DFT results

At the DFT (PBEsol) level, a two-dimensional crystal of S₂Se₅Si₂Sn₂Te shows a mean nearest-neighbour distance of 2.458 Å, a vertical distance between the top and bottom atoms of 3.246 Å, a lattice parameter along the a axis of 7.105 Å, a b of 12.82 Å, an average distance from Se to its 3 nearest neighbors of 2.580 Å and an average distance from Te to its 3 nearest neighbors of 2.811 Å.
At the PBE+D3(BJ) level, a two-dimensional crystal of monoclinic SSe₃Zr₂ (Cm) (2 layers) shows a mean nearest-neighbour distance of 2.616 Å, a vertical distance between the top and bottom atoms of 9.236 Å and a mean interlayer d-spacing of 5.997 Å.
At the DFT (PBE) level, orthorhombic GeSiTi(110) surface (F222) (6.4 Å film) shows a mean nearest-neighbour distance of 2.475 Å, a slab thickness between the outermost nuclei of 6.005 Å and a smallest interatomic separation of 2.425 Å.
At the DFT (PBEsol) level, the (001) surface plane of cubic HfOS (hafnium oxysulfide) (P2₁3) (11.3 Å film) shows a mean nearest-neighbour distance of 2.164 Å, a slab thickness between the outermost nuclei of 9.773 Å and a smallest interatomic separation of 1.898 Å.
According to rev-vdW-DF2, a two-dimensional crystal of monoclinic HfSe₄V (C2/m) (1 layer) has a mean nearest-neighbour distance of 2.559 Å, a vertical distance between the top and bottom atoms of 3.228 Å, a lattice parameter along the a axis of 3.551 Å and a b of 6.170 Å.
At the DFT (PBE) level, a (112̄0) slab of TaN (tantalum nitride) (about 10 Å thick, with V for the outermost Ta) shows a mean nearest-neighbour distance of 2.136 Å, a vertical distance between the top and bottom atoms of 8.439 Å and a shortest interatomic distance between a substituted site and the remainder of the film of 1.975 Å.
At the DFT (PBEsol) level, the (100) surface of Au3In (Pmmn) (7.1 Å film) shows a mean nearest-neighbour distance of 2.908 Å, a slab thickness between the outermost nuclei of 5.002 Å and a smallest interatomic separation of 2.872 Å.
According to DFT (PBEsol), β-nickel monoaluminide(110) surface (12.1 Å film) has a mean nearest-neighbour distance of 2.447 Å, a slab thickness between the outermost nuclei of 10.29 Å and a smallest interatomic separation of 2.388 Å.
According to DFT (PBEsol), the (11-20) surface of breithauptite (NiSb) (P63/mmc) (5.9 Å film) has a mean nearest-neighbour distance of 2.514 Å, a slab thickness between the outermost nuclei of 3.980 Å and a smallest interatomic separation of 2.477 Å.
According to DFT (PBE), the (110) surface of RuCoSi2 (P4/mmm) (8.2 Å film) has a mean nearest-neighbour distance of 2.379 Å, a slab thickness between the outermost nuclei of 6.239 Å and a smallest interatomic separation of 2.273 Å.
According to DFT (r2SCAN), tetragonal Al₂IrRh(110) surface (P4/mmm) (10.5 Å film) has a mean nearest-neighbour distance of 2.537 Å, a slab thickness between the outermost nuclei of 8.630 Å and a smallest interatomic separation of 2.492 Å.
At the PBE+D3(BJ) level, a two-dimensional crystal of rhombohedral Bi₂SeTe₂ (R3̄m) (1 layer) shows a mean nearest-neighbour distance of 3.051 Å, a vertical distance between the top and bottom atoms of 7.274 Å and a lattice parameter along the a axis of 4.271 Å.